DFT results

## MgHfTi2O7 [No. 5]
PBEsol+DMFT results
largest lasting moment of a d shell in the paramagnet: 0.000 μB
largest instantaneous moment of a d shell: 1.193 μB

## Co2PdNi2 [No. 139], (110) surface plane, film thickness 5.4 Å
PBEsol+DMFT results
largest lasting moment of a d shell in the paramagnet: 1.821 μB
largest instantaneous moment of a d shell: 1.950 μB

## RuPdGa2 [Fm-3m], Au substituting for Ru, 1 in 8
PBEsol+DMFT results
largest lasting moment of a d shell in the paramagnet: 0.169 μB
largest instantaneous moment of a d shell: 1.455 μB

## OsRuP4 [No. 10], Ru-site Co, 1 out of 8
PBEsol+DMFT results
largest lasting moment of a d shell in the paramagnet: 0.460 μB
largest instantaneous moment of a d shell: 1.372 μB

## TaNb2CrN2 [No. 129], (100) surface plane, film thickness 4.6 Å
PBEsol+DMFT results
largest lasting moment of a d shell in the paramagnet: 0.318 μB
largest instantaneous moment of a d shell: 2.008 μB
mass enhancement of the quasiparticles: 1.159

## NaNiO6I [No. 149]
PBEsol+DMFT results
largest lasting moment of a d shell in the paramagnet: 0.014 μB
largest instantaneous moment of a d shell: 1.178 μB

## Y2Mo2O7 [Fd-3m]
PBEsol+DMFT results
largest lasting moment of a d shell in the paramagnet: 1.675 μB
largest instantaneous moment of a d shell: 2.146 μB

## PrTiGe [P4/nmm]
PBEsol+DMFT results
largest lasting moment of a d shell in the paramagnet: 0.356 μB
largest instantaneous moment of a d shell: 1.653 μB
mass enhancement of the quasiparticles: 1.215

## InMnI3, (110)-oriented film, ~8 Å thick, indexed on the ordered crystal's axes, outermost I replaced by Cl
PBEsol+DMFT results
largest lasting moment of a d shell in the paramagnet: 4.837 μB
largest instantaneous moment of a d shell: 4.854 μB

## MgLaNi2As2 [No. 12], Mg-site Cd, 1 out of 4
PBEsol+DMFT results
largest lasting moment of a d shell in the paramagnet: 0.085 μB
largest instantaneous moment of a d shell: 0.945 μB

## LaScMn6Rh6P8 [No. 187]
PBEsol+DMFT results
largest lasting moment of a d shell in the paramagnet: 0.933 μB
largest instantaneous moment of a d shell: 2.137 μB
mass enhancement of the quasiparticles: 2.025

## B2 MoW, Mo-site Pb, 25% Pb doping
PBEsol+DMFT results
largest lasting moment of a d shell in the paramagnet: 0.086 μB
largest instantaneous moment of a d shell: 1.706 μB

## Zr2CoNiSb2 [No. 122]
PBEsol+DMFT results
largest lasting moment of a d shell in the paramagnet: 0.077 μB
largest instantaneous moment of a d shell: 1.357 μB
mass enhancement of the quasiparticles: 1.080

## TiRh3In2 [No. 123]
PBEsol+DMFT results
largest lasting moment of a d shell in the paramagnet: 0.083 μB
largest instantaneous moment of a d shell: 1.523 μB

## SrMg2Rh [No. 63], (001) surface plane, film thickness 4.0 Å
PBEsol+DMFT results
largest lasting moment of a d shell in the paramagnet: 0.024 μB
largest instantaneous moment of a d shell: 0.829 μB
mass enhancement of the quasiparticles: 1.018

## FeCo3Ga2 [No. 123], (110) surface plane, film thickness 4.0 Å
PBEsol+DMFT results
largest lasting moment of a d shell in the paramagnet: 2.472 μB
largest instantaneous moment of a d shell: 2.717 μB

## Cs2PdBi2 [No. 63], (010) surface plane, film thickness 15.1 Å
PBEsol+DMFT results
largest lasting moment of a d shell in the paramagnet: 0.000 μB
largest instantaneous moment of a d shell: 0.605 μB

## RhTeBr [No. 160]
PBEsol+DMFT results
largest lasting moment of a d shell in the paramagnet: 0.000 μB
largest instantaneous moment of a d shell: 1.152 μB

## TiCrAlC [No. 187], neutral Al-site vacancy (next to 6 Al and 6 Cr), 32-atom host supercell
PBEsol+DMFT results
largest lasting moment of a d shell in the paramagnet: 0.491 μB
largest instantaneous moment of a d shell: 2.031 μB

## WCo2Ni [No. 119]
PBEsol+DMFT results
largest lasting moment of a d shell in the paramagnet: 0.407 μB
largest instantaneous moment of a d shell: 1.488 μB
mass enhancement of the quasiparticles: 1.582

## Ta2WVS8 [No. 187], Ta-site Bi, 1 out of 6
PBEsol+DMFT results
largest lasting moment of a d shell in the paramagnet: 0.584 μB
largest instantaneous moment of a d shell: 1.843 μB

## Mn2ZnC [R3m], (11-20) surface, 4.2 Å film
PBEsol+DMFT results
largest lasting moment of a d shell in the paramagnet: 2.890 μB
largest instantaneous moment of a d shell: 3.183 μB

## LiFeTi2O6 [R3]
PBEsol+DMFT results
remark: not the ground state
largest lasting moment of a d shell in the paramagnet: 4.659 μB
largest instantaneous moment of a d shell: 4.694 μB

## KGeVCl6 [P312]
PBEsol+DMFT results
largest lasting moment of a d shell in the paramagnet: 2.024 μB
largest instantaneous moment of a d shell: 2.234 μB

## Fe4CoAl2 [No. 166]
PBEsol+DMFT results
largest lasting moment of a d shell in the paramagnet: 1.835 μB
largest instantaneous moment of a d shell: 2.340 μB

## VSiGe [P3212]
PBEsol+DMFT results
largest lasting moment of a d shell in the paramagnet: 0.246 μB
largest instantaneous moment of a d shell: 1.864 μB
mass enhancement of the quasiparticles: 1.254

## Co2AgAl2 [No. 160]
PBEsol+DMFT results
largest lasting moment of a d shell in the paramagnet: 0.667 μB
largest instantaneous moment of a d shell: 1.539 μB

## Cu3VSTe3 [No. 160]
PBEsol+DMFT results
largest lasting moment of a d shell in the paramagnet: 0.085 μB
largest instantaneous moment of a d shell: 1.824 μB

## V2W3N5 [No. 8]
PBEsol+DMFT results
largest lasting moment of a d shell in the paramagnet: 0.205 μB
largest instantaneous moment of a d shell: 1.725 μB

## MnTe2S6 [No. 12]
PBEsol+DMFT results
largest lasting moment of a d shell in the paramagnet: 3.227 μB
largest instantaneous moment of a d shell: 3.454 μB

## V3Al [Pm-3n]
PBEsol+DMFT results
largest lasting moment of a d shell in the paramagnet: 0.462 μB
largest instantaneous moment of a d shell: 1.947 μB
mass enhancement of the quasiparticles: 1.420

## Ta2MoGa2 [No. 127], (100) surface plane, film thickness 6.7 Å
PBEsol+DMFT results
largest lasting moment of a d shell in the paramagnet: 0.138 μB
largest instantaneous moment of a d shell: 1.767 μB
mass enhancement of the quasiparticles: 1.044